{"formula": "Au2Pb2BiSb", "sg": "P-4m2", "xc": "AM05", "mixing energy relative to AuPbSb and AuPbBi in the F-43m structure [meV/atom]": 0.327}